Calculated properties

r2SCAN+rVV10 predicts that the ligand transfer O* + Hacac → O-H* + acac*, which hands acac to a top W atom (originally bonded to 5 O) on uncovered monoclinic WO3 (001) (1.08 nm² surface cell) (remark: its electronic state is in doubt; the saddle covers only part of the step; the saddle may be that of another motion) has a O-W distance at the transition state (a bond that the reaction forms) of 2.20 Å, a H-O distance at the transition state (a bond that the reaction forms) of 0.98 Å, a H-O distance at the transition state (a bond that the reaction breaks) of 3.44 Å and a lower bound on the transition state's imaginary frequency of 812 cm-1.